c-CCCHCH2CHCCHCH/Pt(111) was studied in r²SCAN+rVV10//rev-vdW-DF2 (remark: the same calculation in rev-vdW-DF2 missed its lab check), where its ΔE_form (ref. CH4(g) and H2(g)) equals 9.13 eV.

Within HSE06, Be on Ga's site next to a vacancy of As in zinc-blende GaAs (F-43m) (charge +1, spin 1/2, about Cs symmetry, nucleus: As with 4 Ga at 2.45 to 2.47 Å, 2.46 Å from the atom with the most spin, mean of 2 alike) (remark: this charge is never the stable one) is found to have a ⁷⁵As nuclear quadrupole coupling constant of 27.4 MHz, an asymmetry parameter of the electric-field-gradient (EFG) tensor of 0.40, an integrated spin magnetization in the atom's Voronoi volume of 0.039 electrons, a net s-electron spin within the atom's projector augmented-wave sphere of 0.002 electrons, a spin-up minus spin-down p occupation in the atom's PAW sphere of 0.016 electrons and an integrated d spin density inside the atomic PAW sphere of 0.001 electrons.

Within PBEsol ΔSCF on r²SCAN+rVV10 geometries, a C atom (in C14H20HfO; bonded to H and 2 C, and to 2 Mo of the surface; one of 3 alike) of reacted Hf(MeCp)2Me(OMe) (rearranged) on bare Mo(110) surface (coverage 0.65 per nm²) (remark: its lab check passed, but had no case like this; other products may be lower) is found to have a C 1s core-level binding energy (CLBE, Fermi-level reference, aligned to one measured peak) of 284.27 eV.

Within r2SCAN, an O atom (bonded to 3 In; 2.65 Å from the defect) at an O vacancy with one H 2.5 Å away (charge -1; as H on metal; the missing O was bonded to 3 In; the metals nearest to the vacant site are In at 1.7 Å, In at 2.0 Å, In at 2.5 Å, In at 3.3 Å and In at 4.0 Å) in In2O3 in the amorphous state (remark: not checked against measurements; a learned potential made the glass; it may ionize in a larger cell; metals trap two of the electrons, and in HSE06 such forms are almost never as stable as charge +1; without the cell's charged background, about 0.2 eV higher per unit of positive charge; with the core hole its sign may differ) is found to have an initial-state contribution to the O 1s binding energy shift from the average over O atoms in the defect-free film of -0.30 eV and an initial-state O 1s core-level binding energy shift relative to the same atom in the defect-free structure of 0.31 eV.

Within HSE06 on r²SCAN+rVV10 geometries, a freestanding (001)-oriented HfO2 thin film 4 cation layers thick, cut from the ferroelectric orthorhombic Pca2_1 phase (polar axis c, 1×2 cell, with 1 × (O²⁻ added on the positive face and O²⁻ taken off on the negative face) per 52 Å² cell) (remark: not checked against measurements; it may have no barrier to the lower form; only metastable; the k-mesh can miss a band edge) is found to have an ionization energy at the positive polar face of 7.23 eV, an IP on the negative side of the polarization of 8.13 eV, an electron affinity χ of the positively poled surface of 2.83 eV, an electron affinity of the negative polar surface of 3.73 eV and a calculated energy gap (counting any surface states) of 4.40 eV.

Within r2SCAN, Al diffusing by the vacancy mechanism in Ag (Fm-3m) (on Ag's site, paired with a vacancy of Ag) is found to have a Q_Bader(Al), lowest-energy state of 1.00 e, an Al magnetic moment in the lowest-energy configuration of 0 Bohr magnetons, a defect relaxation volume in the ground state of -8.2 Å³ and a d_min(Al-Ag) in the lowest-energy configuration of 2.85 Å.

The band of the Si-O stretch of OH bonded to Si (mixed with the Si-O stretch of O bonded to Ru and Si; the higher in wavenumber of 2 such; one mode per cell) at the reacting site after the step O-H* + O-Ru(EtCp)* → (O)2Ru* + EtCpH (earlier: Ru(EtCp)(dmpd) binds at O-H and loses dmpd as Hdmpd; dmpd = 2,4-dimethylpentadienyl) on amorphous SiO2 with 4.1 OH/nm² (1.5 nm² cell) was studied in rev-vdW-DF2 (remark: such values missed their lab check in r2SCAN+rVV10; one small patch, and a learned potential made the glass; the product may have lower forms), where its harm. freq. equals 957 cm⁻¹.

Within B3LYP-D4/C-PCM, the second transition state in the aqueous cleavage of the Si-O bond of Si(OH)F2-OSi(OH)3 (a cluster model of SiO2) by F⁻ with NH4⁺ (3 further explicit waters, etchant at 1 mol/L, its parts already together, associative path; at this point: Si-O forms) is found to have an interatomic distance r(Si-O) for the bond to the departing group of 1.684 Å, a magnitude of the unstable-mode frequency of 82 cm⁻¹, an interatomic distance r(Si-O) for the developing bond of 2.604 Å and a ∠(forming bond, bond to LG) of 77 deg.

Within r²SCAN+rVV10//rev-vdW-DF2, the sublimation Ga2(C12H27O4Si)2(Me)4(s) → Ga2(C12H27O4Si)2(Me)4(g) (C12H27O4Si has SMILES CC(C)(C)O[Si]([O-])(OC(C)(C)C)OC(C)(C)C) (molecular crystal, space group Pnn2, 2 formula units per primitive cell, hypothetical packing copied from the Al analogue) (remark: the same calculation in rev-vdW-DF2 missed its lab check on differences between like compounds) is found to have a ΔE_sub (static, no vibrations) of 158.6 kJ/mol and a latent heat of sublimation at 298 K, estimated by subtracting 2RT from the static energy of 153.6 kJ/mol.

Within harmonic transition-state theory on optB88-vdW//rev-vdW-DF2, the reaction Ru(C6H6)(tmm)* → Ru(CH2C(CH)CH2)(C6H6)* + H* on Ru(0001) precovered with 7.5 NH per nm² (1.59 nm² cell, tmm: trimethylenemethane) (remark: the same calculation in rev-vdW-DF2 missed its lab check on clean surfaces' barriers; the layer has a lower arrangement that the search missed; any barrier to entering the layer is left out; may be too fast, as any rise to the separated fragments isn't counted) is found to have a log10 of the unblocked reaction probability per gas-surface encounter at 300 °C (no blocking by the layer) of -2.7.

An ordered monolayer of the alcohol C12H26O (R-OH → RO* + ½ H2, R = dodecyl) on clean aluminum (111) surface (3.63 molecules per nm², 1 per cell) was studied in rev-vdW-DF2 (remark: not checked against measurements; a thicker slab binds a little more weakly), where its ΔE_rxn per molecule (vs uncoated surface + gas, negative if favourable) equals -2.03 eV and its monolayer formation energy per unit area from the uncoated surface and the gas (negative if favourable) equals -7.4 eV/nm².

Within binary-encounter-Bethe (BEB) theory on G0W0 levels//ωB97X-D3(BJ), gaseous MoClBr3 (name: tribromochloromolybdenum) (remark: not checked against measurements) is found to have a maximum total electron-impact ionization cross section of 21.0 Å² and an electron energy at the ionization cross section maximum of 64 eV.

A substitutional Pb impurity at the Cd site (Pb_Cd) in CdTe (net spin 0 μB at charge +2 and 1 μB at charge +1) was studied in DD-r²SCAN (remark: such values missed their lab check), where its E_em for electron capture at q = +2 (vertical, if radiative) equals 1.39 eV and its vertical photoionization energy for hole emission from charge state +2 equals 0.41 eV.

Within TASK, interstitial O near the interface of amorphous HfO2 on amorphous Al2O3 (0.9 Å into the amorphous Al2O3 from interface 2, bonded to 2 O at charge +2, bonded to 2 Al + 2 Hf at charge -2) (remark: one site in one model; one charge is only metastable; the glass itself may hold the carrier; the defect moves or rebonds away from this site; not converged with the cell's size; its depth differs with its charge; the same calculation in HSE06 missed its lab check) is found to have a (+2/0) charge transition level above the VBM of amorphous HfO2 of 0.27 eV and a (+1/0) charge transition level above the VBM of amorphous HfO2 of 0.16 eV.

One CH4 molecule in GeS2 in the amorphous state (at one cell's bottleneck, in a ring of 12 Ge and 12 S atoms, centred 2.61 Å from the nearest atom of the undisturbed glass, closest contact H to S 2.55 Å) was studied in r²SCAN+rVV10 (remark: a learned potential made the glass), where its hop length d over the migration barrier equals 3.8 Å, its maximum net host-atom displacement Δr_max for the jump equals 0.3 Å, its single-hop migration barrier from the shallower site (coarser settings) equals 0.32 eV and its ΔE‡ for that one hop from the deeper to the shallower site (coarser settings) equals 0.39 eV.

Within PBEsol on r²SCAN+rVV10 geometries, a free-standing (-111) film of 6 cation layers cut from monoclinic (P21/c) ZrO2 (2×1 cell, bare, doped with 1 Si for Zr per 89 Å² cell, dopants in the middle layers) (remark: not checked against measurements) is found to have a Si solution energy E_sol (α-cristobalite as source, monoclinic ZrO2 as by-product) of 2.088 eV per Si and an absolute change in vacuum-level offset upon doping of 0.17 eV.

One He atom in amorphous Y2O3 was studied in PBE0-D3(BJ) on r²SCAN+rVV10 geometries (remark: not checked against measurements; a learned potential made the glass; in some cells counted from a lower form of the glass), where its gas permeation barrier, taken as the maximum insertion energy along the easiest path through the glass with respect to the free gas (median of 5 supercells) equals 1.37 eV and its overall diffusion barrier along the optimal minimum-energy path (MEP) through the glass, referenced to the lowest-energy site (5-cell median) equals 1.15 eV.

Within r²SCAN ΔSCF, N on the B site paired with H at an interstitial site (N_B–H_i) in h-BN (at the measured lattice, charge +1, atom: N with 1 H at 1.05 Å and 3 N at 1.47 Å, part of the defect) (remark: such values missed their lab check) is found to have a N 1s core-level shift relative to the perfect crystal of 7.57 eV, an initial-state contribution to the N 1s core-level shift relative to the perfect crystal of 7.94 eV and a final-state contribution to the N 1s core-level shift relative to the perfect crystal of -0.37 eV.

Within r²SCAN+rVV10, the band of the Si-H stretch of SiH bonded to two Si and Sn (one mode per cell) at the reacting site after the step H* + H* → H2(g) (at neighbouring atoms of two dimers in one row (Si-H and Sn-H)) on hydrogen-covered 2×1 silicon (001) surface (2.4 nm² cell) (remark: the product may have lower forms) is found to have a mean bond distance of the stretching bonds of 1.496 Å and a longitudinal interatomic force constant (Cartesian IFC) of the bond of 15.8 eV/Å².

Within rev-vdW-DF2, Ni(CO)4 adsorbed on Al/Ni-terminated NiAl(110) precovered with 22.4 Ni per nm² (0.94 nm² cell) (remark: this method missed its lab check on clean surfaces; the surface itself rearranges; an adsorbed state may be short-lived; it may split as it lands) is found to have a ΔΔE_ads vs. clean surface (positive = weaker binding) of -1.02 eV.

Within HSE06, a substitutional Mg impurity at the Ga site paired with a P vacancy (Mg_Ga–V_P) in GaP (charge +1, spin 1/2, about C3v symmetry, nucleus: P with 4 Ga at 2.36 Å, 5.77 Å from the atom with the most spin, mean of 6 alike) (remark: this charge is never the stable one; the isotropic part lacks core polarization) is found to have a ³¹P A-tensor principal component of least magnitude of 11.9 MHz, an intermediate-magnitude principal value of the ³¹P hyperfine tensor of 12.4 MHz and a largest-magnitude principal value of the ³¹P hyperfine tensor of 15.8 MHz.

a Si dangling bond back-bonded to three Si atoms near the SiO2/Si(001) interface (model 3) (0.8 Å into the Si from interface 2, total charge 0, reaction: Si• + HF → Si-F + H) was studied in HISS (remark: one path at one site in one model; the released atom ends up bonded, not free; not checked against measurements), where its energy of the initial state with respect to the neutral dangling bond plus free HF equals 0.00 eV and its transition-state energy relative to the isolated neutral dangling bond and gas-phase HF equals 1.27 eV.

Within r²SCAN+rVV10, the reaction Ge-Se + H2 → Ge-H + H-Se of one molecule with one Ge-Se bond in amorphous GeSe2 (at one 2.4 Å bond picked for a low product, with the attacked Ge bonded to 4 Se, and the leaving Se to 2 Ge at an angle of 79° to the bond) (remark: a learned potential made the glass) is found to have a ΔZPE of the pre-reaction complex (vs. free molecule + bare glass) of 0.11 eV, a ZPE of the transition state minus that of the free gas and the empty glass of 0.08 eV and a ZPVE contribution to the reaction energy ΔE_r (w.r.t. the gas-phase reactant and guest-free glass) of 0.13 eV.

Within HSE06 ΔSCF on r²SCAN+rVV10 geometries, a surface Zn atom (bonded to 3 O, and to N of the adsorbate; level with the adsorbate-free surface's top heavy atom; one of 2 alike) beside the adsorbed product of the step Zr(NMe2)4 → Zr(NMe2)3* + NMe2* on pristine wurtzite ZnO(10-10) (coverage 0.75 per nm²) (remark: its lab check passed, but had no case like this; the product may have lower forms) is found to have a Zn 2p3/2 relative binding energy (substrate line set to zero) of 0.57 eV.